| Compound | Symmetry | System | Method | Result |
|---|---|---|---|---|
| K₂Si₂O₅ | No. 9 | Al replacing Si, crystallographic site 4a located at 0.1, 0.27, 0.22 | HSE06 | transition level above valence band (0/-1) 1.91 eV; transition level below conduction band (0/-1) 4.26 eV |
| BaAl₂O(BO₃)₂ | No. 155 | N replacing O, 18f (0.03, 0.57, 0.93), growth conditions giving the lowest defect formation energy | r²SCAN with HSE06 band edges | formation energy with Fermi level in mid gap 2.67 eV |